Simulation summary

DFT (PBE) run on CdZn4S4Te (R3m), +2% biaxial strain in the (0001) plane, other dimensions held finished: strain-induced change in total energy = 6.687 meV/atom, mean in-plane stress σ∥ (positive = tensile) = 2.449 GPa
PET-OMAD-S (machine-learned potential) run on calcite-type NaNO3, biaxially strained by +0.75% in the (11-20) plane finished: strain-induced change in total energy = 0.204 meV/atom, mean in-plane stress σ∥ (positive = tensile) = 0.349 GPa